sphalerite (zinc(II) sulfide), Pt at the Zn position by r²SCAN with HSE06 band edges => max. stable charge state q 1 e, lowest stable charge state q -2 e
ZnTe (F-43m), Mo on Zn's site by DD-RSH-CAM (remark: a charge may not be stable) => max. stable charge state q 2 e, lowest stable charge state q -2 e
rhombohedral bismuth triselenide (R-3m), Zn in an interstitial position by DD-RSH-CAM (remark: a further charge may be stable; a lower state may be missing; this method missed its lab check) => max. stable charge state q 2 e, lowest stable charge state q 0.00 e
magnesium aluminum oxide spinel (Fd-3m), Ru at the Mg position by r²SCAN with HSE06 band edges (remark: a charge may not be stable; the carriers may be the host's own) => max. stable charge state q 4 e
YAl₃N₄ (Cm), Au at the Y position, ordered phase of the alloy by r²SCAN with HSE06 band edges (remark: the carriers may be the host's own; a charge may not be stable) => max. stable charge state q 2 e
α-germanium monoselenide, Sb at the Se position by HSE (remark: a charge may not be stable; not checked against measurements) => max. stable charge state q 1 e
ordered Mg₀.₅Zn₀.₅O (Pmc2₁), Er at the Zn position, ordered phase of the alloy by DD-RSH-CAM (remark: a further charge may be stable; this method missed its lab check) => max. stable charge state q 1 e, lowest stable charge state q 0.00 e
BiSbTe3 (P2/m), interstitial Ni, an ordered alloy by HSE (remark: a lower state may be missing; a further charge may be stable; a charge may not be stable; this method missed its lab check) => max. stable charge state q 2 e
Mg3CdTe4 (P-43m), interstitial N, an ordered alloy by r²SCAN+rVV10 with HSE06 band edges (remark: a lower state may be missing; a further charge may be stable) => max. stable charge state q 1 e
ordered Mg₀.₂₅Zn₀.₇₅Se (P-43m), Gd at the Zn position, ordered phase of the alloy by HSE (remark: this method missed its lab check) => max. stable charge state q 1 e, lowest stable charge state q 0.00 e
ferroelectric LiNbO3 (R3c), Cd on Nb's site by DD-RSH-CAM (remark: a charge may not be stable; a further charge may be stable) => max. stable charge state q 3 e, lowest stable charge state q -5 e
ordered Ga₀.₈₇₅Al₀.₁₂₅As (F-43m), Mn in an interstitial position, ordered phase of the alloy by DD-RSH-CAM (remark: a lower state may be missing; a further charge may be stable; this method missed its lab check) => max. stable charge state q 2 e, lowest stable charge state q 0.00 e
Si2CN4 (Aea2), W on C's site by DD-RSH-CAM (remark: a further charge may be stable) => max. stable charge state q 2 e
Bi₃SbTe₆ (R-3m), Cr in an interstitial position, ordered phase of the alloy by DD-RSH-CAM (remark: a lower state may be missing; a further charge may be stable; this method missed its lab check) => max. stable charge state q 2 e, lowest stable charge state q 0.00 e
monoclinic arsenic(III) selenide (P2₁/c), Nb at the As position, site 4e (3 × Se, mean bond length 2.43 Å) by r²SCAN+rVV10 with HSE06 band edges => max. stable charge state q 2 e, lowest stable charge state q -2 e
zinc-blende AlP (F-43m), Au on Al's site by DD-RSH-CAM => max. stable charge state q 1 e, lowest stable charge state q -2 e